Simulation summary

barium calcium bismuth oxide (Ba2CaBiO6) (R-3), substitutional Na impurity at the Ca site, 1/4 substitution by hybrid DFT (HSE06) (remark: doubtful: it includes the strain energy of another functional's geometry) -> substitution energy 5.91 eV
Pt5Zn2Al (Pbam), Au substituting for Pt (next to 1 Al, 7 Pt and 4 Zn), 1 in 20 by hybrid DFT (HSE06) -> electronic density of states near the Fermi level (within about 0.4 eV) 0.234 states/eV per atom
ordered Rb0.5K0.5GaH (Cm) by SevenNet-l3i5+D3(BJ) (machine-learned potential) -> energy of mixing ΔE_mix (reference states: KGaH and RbGaH, both in space group R-3m) 2.162 meV per atom
InClBr2 (C2), atomically thin sheet, 3 ML by rVV10 -> ionization potential 7.35 eV
ordered GaAs0.75Sb0.25 (I-42m), neutral vacancy on the Sb sublattice, supercell size: 40 atoms by DFT (r2SCAN) -> calculated largest energy gap near the Fermi level 0.620 eV, calculated energy of the lowest unoccupied state relative to the highest occupied state 0.000 eV; vs lab value: GaAs0.75Sb0.25 (alloy, F-43m): band gap = 1.08 eV (film, 300 K, photoemission)
SrYAl4 (F-43m) by HISS -> electronic density of states near the Fermi level (within about 0.4 eV) 0.419 states/eV per atom
barium lanthanum telluride (BaLaTe2) (R-3m), (11-20) surface plane, film 11.6 angstroms in thickness by r2SCAN+rVV10 -> surface energy per unit area 0.77 J/m2
gamma-disodium molybdate, substitutional Nb impurity at the Mo site, 1/4 substitution by DFT (PBEsol) -> calculated largest energy gap near the Fermi level 3.927 eV, calculated energy of the lowest unoccupied state relative to the highest occupied state 0.000 eV; vs lab value: undoped Na2MoO4 (Fd-3m): optical gap = 4.57 eV (absorption edge from [F(R)hv]^2 plot, UV-Vis diffuse reflectance)